{"compound": "an O vacancy with added 2 H near the interface of amorphous Al2O3 on amorphous SiO2", "system": "2.1 Å into the amorphous Al2O3 from interface 1", "method": "hybrid DFT (HSE06)", "remark": "one site in one model; shallow levels aren't counted; the passivant doesn't stay bonded at the defect", "equilibrium trap charge state with EF at Ev of a-Al2O3 [e]": 4, "defect charge state with the Fermi level at the conduction band edge of amorphous Al2O3 [e]": 0.00}